DFT results

Task: estimate the r²SCAN result for Cu3ScSe3 (#148).
Answer: formation energy per atom -0.8 eV atom⁻¹

Q: What does r²SCAN give for CoCu2Al8 (C2/m)?
A: The formation energy per atom is -0.1 eV atom⁻¹.